Compound & Symmetry & Functional & Calculated lowest direct bandgap [eV] \\
\hline
ordered Hg₀.₄Zn₀.₆Se & No. 44 & HISS & 1.487 \\